Computed values

## CaMg2Bi2, (11-20) film, about 10 Å thick
LDA results
E_vac − E_VBM: 4.37 eV

## GeSi2N4(0 1 0) surface (P2_1/m), 4.4 Å thick film
revPBE+D3 results
E_vac − E_VBM: 5.71 eV

## Hf3S5Se (Cm), ultrathin sheet, 1 ML
HSE06@PBE results
E_vac − E_VBM: 6.57 eV

## cubic lithium iodide(0 0 1) surface, 8.9 Å thick film
HSE06@PBE results
E_vac − E_VBM: 6.59 eV
lab value: LiI (Fm-3m): ionisation energy 7.3 eV (photoemission threshold)

## ordered Mg0.5Zn0.5Te(11-20) surface (P3m1), 6.6 Å thick film
HSE06@PBE results
E_vac − E_VBM: 6.06 eV

## α-zinc diphosphide(0 0 1) surface, 13.8 Å thick film
PW91 results
E_vac − E_VBM: 5.04 eV

## Ge4Se3Te (Cmc21), sheet, 2 layers
rev-vdW-DF2 results
remark: doubtful
E_vac − E_VBM: 4.49 eV

## arsenic triselenide (C2/m), ultrathin sheet, 1 ML
LDA results
E_vac − E_VBM: 5.29 eV

## ordered MgCl1.5Br0.5(11-20) surface (P-6m2), 4.3 Å thick film
LDA results
E_vac − E_VBM: 7.04 eV

## CdBiO2Br(0 1 0) surface (P2_1/m), 6.3 Å thick film
PBE results
E_vac − E_VBM: 5.83 eV

## ordered GaSe0.625S0.375 (Cm), ultrathin sheet, 1 ML
PBE+D3(BJ) results
remark: doubtful
E_vac − E_VBM: 6.02 eV

## 2H-tungsten ditelluride (P6_3/mmc), ultrathin sheet, 2 monolayers
r2SCAN+rVV10 results
E_vac − E_VBM: 4.80 eV